First-principles data

crystal, symmetry, system, theory, remark, DMFT-calculated S²/ρ in the PM phase at 600 K [μW/(cm K²)], electronic thermal conductivity κe in the paramagnetic state at 600 K from DMFT [W m⁻¹ K⁻¹]
Dy3Pt5Ga6, Immm, "double counting: fixed, bands: r2scan, kelvin: 600", r2SCAN+DMFT at 600 K with a fixed double counting, with mostly assumed scattering, 0.0, 38.2